DFT results

Task: estimate the DFT-r2SCAN result for Mg4CuSe5 (Immm).
Answer: unit cell dimension a 3.820 Å, length of lattice vector b 5.371 Å, c 19.24 Å, mass per unit volume 4.675 g cm⁻³, average nearest-neighbor distance 2.671 Å and Mg–neighbour distance averaged over the 6 closest atoms 2.716 Å

Q: What does PET-OMAD-S (machine-learned potential) give for a neutral vacancy on the Ti sublattice (VTi) in TaTi₄Ge₃ (I4/mcm, tetragonal) (32-atom cell, chemical potentials of the pure elements)?
A: The formation enthalpy is 2.51 eV.